Calculated properties

1. an O vacancy in amorphous In-Ga-Zn oxide (In:Ga:Zn = 5:1:3), 168-atom sample no. 5: DD-PBE0 + transition-state theory with r2SCAN prefactors (remark: a learned potential made the glass; not checked against measurements) base-10 logarithm of the defect diffusivity in cm²/s at 100 °C in the +2 charge state -20.1, base-10 logarithm of the defect diffusivity in cm²/s at 200 °C in the +2 charge state -16.1, base-10 logarithm of the defect diffusivity in cm²/s at 300 °C in the +2 charge state -13.5, base-10 logarithm of the defect diffusivity in cm²/s at 400 °C in the +2 charge state -11.6
2. a-InGaZnO4 at a low density of 5.53 g/cm³, O atom (bonded to 4 In; to 3 In without the defect; 3.69 Å from the defect) at an O vacancy (charge 0; the missing O was bonded to 3 In; nearest metals In at 1.8 Å, In at 2.3 Å, In at 2.3 Å, Ga at 3.6 Å and Zn at 3.6 Å): DFT-r2SCAN (remark: such values missed their lab check; a learned potential made the glass) NQCC C_Q for ¹⁷O 3.82 MHz, EFG asymmetry parameter η 0.78
3. amorphous In-Ga mixed oxide with a molar In-to-Ga ratio of 1:2, O atom (bonded to 1 In and 2 Ga at 1.87 to 2.14 Å), defect-free quenched configuration #2: LAK on r2SCAN geometries (remark: such values missed their lab check; a learned potential made the glass) NQCC C_Q for ¹⁷O 5.01 MHz
4. 3C-SiC (space group F-43m) doped with 3.0×10²¹ cm⁻³ Ga occupying 6.25% of the Si sites, periodically repeated neutral dopants, lattice constants fixed at the undoped r2SCAN values, no SOC: HSE06 on r2SCAN geometries (remark: this method missed its lab check) optical effective mass m*_opt (undoped host, rigid bands, same hole concentration) 0.707 mₑ, rigid-band unscreened plasma energy of the pristine host at equal hole density 2.43 eV
5. InAl7N8 in Cm, Au at the Al position, ordered alloy, 4-fold N-coordinated 4b site, mean host bond length 1.90 Å, μ(Au) = -0.94 eV and μ(Al) = -3.06 eV with respect to the elements: r2SCAN with HSE06 band edges (remark: not checked against measurements) defect formation energy at the valence band maximum (q = +2) 4.68 eV, defect formation energy at the valence band maximum (q = -1) 7.95 eV, defect formation energy at the valence band maximum (q = -2) 10.83 eV, formation energy for E_F in the middle of the band gap 5.68 eV
6. amorphous In-Ga-Zn oxide (In:Ga:Zn = 1:3:6), O atom (bonded to 2 Ga and 2 Zn; 3.65 Å from the defect) at interstitial H (charge -1; as H on metal; nearest metals Zn at 1.6 Å, Ga at 2.4 Å, Zn at 2.8 Å, Zn at 2.9 Å and Zn at 3.0 Å): LAK on r2SCAN geometries (remark: such values missed their lab check; a learned potential made the glass; usually not the lowest form at this charge) NQCC C_Q for ¹⁷O 4.08 MHz
7. Ge-Si bond breaking by HF2⁻(aq) in SiGe modeled as a Ge(OH)2F-SiH3 cluster, associative pathway, 3 additional explicit waters, etchant concentration 1 mol/L: ωB97M-V/SMD//B3LYP-D4 (remark: this method missed its lab check) ΔG(isolated reactants → IM3) at 25 °C (bond broken and new group on the center in IM3) 136.2 kJ/mol, G(TS4) − G(separated reactants) at 25 °C (TS4 involving 2 H transfers) 139.3 kJ/mol, Gibbs free energy change from the separated reactants to the product complex at 25 °C -31.4 kJ/mol
8. amorphous SiO2 with 4.1 OH per nm², carrying the product of O-H* + MoCp2H2 → O-MoH(C5H5)2* + H2, reaction MoH(C5H5)2* + H2 → MoH2(C5H5)2* + H* (with that H on an atom that held the fragment), 1.45 nm² supercell: ωB97M-V//r2SCAN+rVV10 (remark: not checked against measurements; a product has no bond to the surface, and might desorb; one patch of a glass that a learned potential made; other bonds change too; the precursor's own reaction is doubtful; the slab has a lower form) ΔE_rxn (separated reactants → adsorbed products) -0.30 eV